{"formula": "monoclinic Ta2NbPO2", "sg": "Pm", "xc": "DFT-PBEsol", "mean distance from the O site to its 5 nearest neighbours [Å]": 2.154}